{"compound": "Ba2CN2Cl2", "space_group": "C2/m", "method": "PET-OMAD-S (machine-learned potential)", "shear modulus (Hill average) [GPa]": 11.40, "Young's modulus (Hill average) [GPa]": 31.07, "Poisson's ratio (Hill average)": 0.363, "longitudinal speed of sound in a polycrystal [km/s]": 3.741, "transverse speed of sound in a polycrystal [km/s]": 1.734, "elastic Debye temperature [K]": 201.2}
{"compound": "Al7Ag", "space_group": "Fm-3m, #225", "method": "PET-OMat-S (machine-learned potential)", "shear modulus (Hill average) [GPa]": 21.43, "Young's modulus (Hill average) [GPa]": 58.66, "elastic constant C11 [GPa]": 101.2, "elastic constant C12 [GPa]": 61.11, "elastic constant C44 [GPa]": 22.40, "Poisson's ratio (Hill average)": 0.369}
{"compound": "Fe4Nb", "space_group": "I4/mmm, #139", "method": "PET-OMat-S (machine-learned potential)", "shear modulus (Hill average) [GPa]": 59.49, "Young's modulus (Hill average) [GPa]": 160.1, "elastic constant C11 [GPa]": 220.5, "elastic constant C12 [GPa]": 137.9, "elastic constant C13 [GPa]": 149.8, "elastic constant C33 [GPa]": 247.1}
{"compound": "GeSnO4", "space_group": "Cmmm, #65", "method": "r2SCAN meta-GGA", "shear modulus (Hill average) [GPa]": 118.9, "Young's modulus (Hill average) [GPa]": 304.3, "Poisson's ratio (Hill average)": 0.280, "longitudinal speed of sound in a polycrystal [km/s]": 7.680, "transverse speed of sound in a polycrystal [km/s]": 4.246}